DFT results

RuO₂/o-Hf₀.₅Zr₀.₅O₂/RuO₂ stack in short circuit ((001)-oriented Pca2_1 film, O-terminated (100) electrodes), 8 cation planes thick, ordered alloy, rutile RuO2 strained to fit the film, abrupt single-domain model, polarization counted from cubic fluorite, with 1/2 O added and 1/2 H added for each outermost cation at its top interface, polarized away from the top interface, at the interface that the polarization points away from
functional: r2SCAN+rVV10
remark: not checked against measurements; the film became distorted at an interface; the film reconstructed here
areal density of O-H bonds: 3.8 per nm²
shortest length of O-H bonds: 0.98 Å
mean length of O-H bonds: 0.99 Å